DFT-r2SCAN predicts that the (100) surface of Ce3PI3 (I4132) (remark: on (100), next to Ce) has a r2SCAN E<sub>act</sub> for surface dissociation of H<sub>2</sub> (gas-phase initial state) of 0.307 eV, an activation barrier E<sub>a</sub> for H<sub>2</sub>(ads) dissociation calculated with the r2SCAN functional of 0.43 eV, an E<sub>TS</sub> for H<sub>2</sub> dissociation in r2SCAN of 0.31 eV and an adsorption energy ΔE<sub>ads</sub> of H<sub>2</sub> dissociated into neighboring fragments, calculated with r2SCAN of -0.23 eV.

DFT-r2SCAN predicts that BaZnO<sub>2</sub> (P3<sub>1</sub>21) has a D<sub>calc</sub> of 5.79 g/cm³, a formation energy with respect to competing phases of -11 meV atom⁻¹ and a cohesive energy (E<sub>coh</sub>) of 4.54 eV per atom.